With PBEsol, we obtain for InGaAl2Sb4 (space group Cm) (uniaxial strain ε = +0.5% along [001]) a calculated band gap E_g of 0.36 eV.

Calculations on 6H-SiC (P63mc before relaxation) with LDA yield a formation energy per atom of -0.27 eV atom⁻¹. When SiC (P63mc) is measured, the formation enthalpy is -63.5 kJ/mol (6H).